Simulation summary

With r²SCAN, we obtain for B trapped at a vacancy in W (Pm-3n) (the lowest of the inequivalent W sites) (remark: not checked against measurements) a log₁₀(N_vac/N_host) for a trapped B fraction of 0.5 at T = 100 °C of -43.3, a log₁₀(N_vac/N_host) for a trapped B fraction of 0.5 at T = 400 °C of -24.0 and a log₁₀(N_vac/N_host) for a trapped B fraction of 0.5 at T = 800 °C of -15.1.
Calculations on B trapped at a vacancy of Si in MoSi₂ (I4/mmm) with r²SCAN (remark: not checked against measurements) yield a log₁₀(N_vac/N_host) for a trapped B fraction of 0.5 at T = 100 °C of -39.4, a log₁₀(N_vac/N_host) for a trapped B fraction of 0.5 at T = 400 °C of -22.3 and a log₁₀(N_vac/N_host) for a trapped B fraction of 0.5 at T = 800 °C of -14.4.
Calculations on B trapped at a vacancy of N in N₅Ta₄ (I4/m) (the lowest of the inequivalent N sites) with RPBE on rescaled r²SCAN geometries (remark: not checked against measurements) yield a log₁₀(N_vac/N_host) for a trapped B fraction of 0.5 at T = 100 °C of -47.5, a log₁₀(N_vac/N_host) for a trapped B fraction of 0.5 at T = 400 °C of -26.3 and a log₁₀(N_vac/N_host) for a trapped B fraction of 0.5 at T = 800 °C of -16.5.